We ran r2SCAN+rVV10 on Ca3OTe2 (C2/c) and found that its hole mass (along b) is 0.86 m_e, its hole mass (at 25° from [101]) is 1.4 m_e and its hole mass (at 17° from [10−1]) is 1.6 m_e.
We ran r2SCAN+rVV10 on C8H6F3N5O2 (P-1) and found that its hole mass (at 5° from a) is 2.5 m_e and its hole mass (at 10° from b) is 13 m_e.
We ran r2SCAN+rVV10 on C16H12N2O6Zn (P-1) and found that its hole mass (at 15° from [110]) is 20 m_e and its hole mass (at 18° from [1−10]) is 26 m_e.
We ran r2SCAN meta-GGA on SrVAsO6 (P-31c) and found that its hole mass (in the ab plane) is 5.6 m_e and its hole mass (along c) is 4.5 m_e.